Simulation summary

When Al2Te3 (C2/c) is calculated with r2SCAN, the mean distance from the Te site to its 4 nearest neighbours is 2.824 Å.

We ran PBEsol on AuAg2Te2 (C2/m) and found that its mean distance from the Te site to its 4 nearest neighbours is 2.802 Å.